Crystal  Symmetry  Theory  Result
Sc2SiSe  R-3m  DFT (PBEsol)  DOS within ~0.2 eV of E_F 0.281 states/eV per atom; ⟨v_F⟩ 4.802 10⁵ m/s
tetragonal Cu1 Ti1 W1  #107  vdW-DF2  DOS within ~0.2 eV of E_F 1.239 states/eV per atom; ⟨v_F⟩ 2.419 10⁵ m/s
orthorhombic B2 Mo1  #59  r2SCAN+rVV10  DOS within ~0.2 eV of E_F 0.188 states/eV per atom
orthorhombic Mo1 Pt1 Ru1 Ti1  #47  HSE06 hybrid DFT  DOS within ~0.2 eV of E_F 0.789 states/eV per atom; ⟨v_F⟩ 5.356 10⁵ m/s